First-principles data

We ran transition-state theory on HSE06//r²SCAN+rVV10 with r²SCAN+rVV10's prefactor on H (isolated adatom) on ZrO<sub>2</sub> (monoclinic, bare (-111) face) (remark: the same calculation in r2SCAN+rVV10 missed its lab check on barriers; it may desorb before it hops) and found that its rate per path of hopping in the easiest direction (25 °C) is 3.7e-16 s⁻¹, its rate per path of hopping in the easiest direction (100 °C) is 1.9e-10 s⁻¹, its rate per path of hopping in the easiest direction (250 °C) is 0.00062 s⁻¹ and its rate per path of hopping in the easiest direction (400 °C) is 2.5 s⁻¹.
When a single S adatom on Zn(0001) is calculated with transition-state theory on RPBE with r²SCAN+rVV10's prefactor (remark: the same calculation in r2SCAN+rVV10 missed its lab check on barriers), the rate per path of hopping in the easiest direction (25 °C) is 5.1e+07 s⁻¹, the rate per path of hopping in the easiest direction (100 °C) is 5.4e+08 s⁻¹, the rate per path of hopping in the easiest direction (250 °C) is 8e+09 s⁻¹ and the rate per path of hopping in the easiest direction (400 °C) is 3.6e+10 s⁻¹.